Calculated properties

Formula	Symmetry	Case	Theory	Remark	Result
LaAuSb2	P4/nmm	-	DFT-LDA	-	density of electronic states g(E) within roughly 0.4 eV on either side of the Fermi level 0.294 states/eV per atom
Fe2STe	-	2D sheet	GGA-PBE	doubtful	density of electronic states g(E) within roughly 0.4 eV on either side of the Fermi level 0.731 states/eV per atom
SrAg2	Imma	-	r²SCAN	-	density of electronic states g(E) within roughly 0.4 eV on either side of the Fermi level 0.357 states/eV per atom
In4N2PSb	P1	neutral N vacancy (site 1 of 2), 32-atom cell	GGA-PBEsol	-	density of electronic states g(E) within roughly 0.4 eV on either side of the Fermi level 0.192 states/eV per atom
Rb3As (rubidium arsenide)	P6_3/mmc	Si atom occupying an As lattice site, 1 in 6	GGA-PBE	doubtful	density of electronic states g(E) within roughly 0.4 eV on either side of the Fermi level 0.334 states/eV per atom
MoWSi4	Cmmm	neutral Mo vacancy, 36-atom cell	GGA-PBEsol	-	density of electronic states g(E) within roughly 0.4 eV on either side of the Fermi level 0.126 states/eV per atom
Pt3SeS5	P3m1	-	r2SCAN+rVV10	-	density of electronic states g(E) within roughly 0.4 eV on either side of the Fermi level 0.054 states/eV per atom
PdNiSi2	P2_1/m	In atom occupying a Pd lattice site, 1 in 8	DFT-LDA	-	density of electronic states g(E) within roughly 0.4 eV on either side of the Fermi level 0.359 states/eV per atom
Mn3Ir2Al3	P-6m2	Zn substituting for Al (9-fold site), 16.7% Zn	optB88-vdW	-	density of electronic states g(E) within roughly 0.4 eV on either side of the Fermi level 0.539 states/eV per atom; total spin moment per cell 20.44 μ_B; maximum spin magnetic moment on a single atom 3.481 μ_B
HfZrCN	R3m	neutral Zr vacancy, 28-atom cell	revPBE	-	density of electronic states g(E) within roughly 0.4 eV on either side of the Fermi level 0.169 states/eV per atom
Ta3Al5	Pmmm	Sn atom occupying an Al lattice site (site 1 of 4), 20% Sn	r²SCAN	-	density of electronic states g(E) within roughly 0.4 eV on either side of the Fermi level 0.533 states/eV per atom
rutile-type tungsten dioxide	-	N atom occupying an O lattice site, 12.5% N	r²SCAN	-	density of electronic states g(E) within roughly 0.4 eV on either side of the Fermi level 0.325 states/eV per atom
Zr4MnAl7	Amm2	-	r²SCAN	-	density of electronic states g(E) within roughly 0.4 eV on either side of the Fermi level 0.558 states/eV per atom; spin polarization near E_F 3.44 %; maximum spin magnetic moment on a single atom 3.345 μ_B
GeSi7	R3	-	GGA-PBEsol	-	density of electronic states g(E) within roughly 0.4 eV on either side of the Fermi level 0.141 states/eV per atom
SrCu2Sb2	P4/nmm	neutral Cu vacancy (5-fold site), 30-atom cell	rSCAN	-	density of electronic states g(E) within roughly 0.4 eV on either side of the Fermi level 0.302 states/eV per atom
TaSiC2	P3m1	P atom occupying a C lattice site (site 4 of 6), 1 in 18	GGA-PBE	-	density of electronic states g(E) within roughly 0.4 eV on either side of the Fermi level 0.358 states/eV per atom
TaMoCo4	F-43m	-	GGA-PBEsol	-	density of electronic states g(E) within roughly 0.4 eV on either side of the Fermi level 1.620 states/eV per atom
Ti2HfCN2	P3m1	neutral antisite N on the C sublattice, 24-atom cell	DFT-LDA	-	density of electronic states g(E) within roughly 0.4 eV on either side of the Fermi level 0.361 states/eV per atom
ReRuB4	P-6m2	Mn atom occupying a Ru lattice site, 1 in 4	r²SCAN	-	density of electronic states g(E) within roughly 0.4 eV on either side of the Fermi level 0.198 states/eV per atom
Si3C2Ge	I-4m2	Ga substituting for Si (next to 4 C), 1 in 15	GGA-PBEsol	-	density of electronic states g(E) within roughly 0.4 eV on either side of the Fermi level 0.182 states/eV per atom
Ru4IrCu3Al6	Amm2	Sn substituting for Al (site 2 of 6), 16.7% Sn	r2SCAN+SOC	-	density of electronic states g(E) within roughly 0.4 eV on either side of the Fermi level 0.490 states/eV per atom
CdI2-type nickel ditelluride	-	neutral Ni vacancy, 27-atom cell	LAK	-	density of electronic states g(E) within roughly 0.4 eV on either side of the Fermi level 0.514 states/eV per atom
ZnIn3Se3S	Pm-3m	-	DFT-LDA	-	density of electronic states g(E) within roughly 0.4 eV on either side of the Fermi level 0.316 states/eV per atom; max. Γ phonon freq. (computed cell) 192.8 cm^-1
TiN (titanium nitride)	-	P atom occupying a N lattice site, 1 in 16	GGA-PBE	-	density of electronic states g(E) within roughly 0.4 eV on either side of the Fermi level 0.445 states/eV per atom